Computed values

Formula & Space group & Functional & G$_{VRH}$ [GPa] & Young's modulus E in the Hill approximation [GPa] & Elastic tensor component C$_{11}$ [GPa] & Elastic tensor component C$_{12}$ [GPa] & Elastic tensor component C$_{13}$ [GPa] & Elastic tensor component C$_{33}$ [GPa] \\
\hline
rhombohedral B$_{2}$CaO$_{6}$Y & R$\bar{3}$, #148 & SevenNet-0 (machine-learned potential) & 29.60 & 79.47 & 147.4 & 74.71 & 62.82 & 91.15 \\
tetragonal Fe$_{6}$Ge$_{3}$SiW$_{2}$ & I4mm, #107 & MACE-MPA-0 (machine-learned potential) & 86.10 & 228.4 & 329.4 & 122.8 & 191.8 & 307.5 \\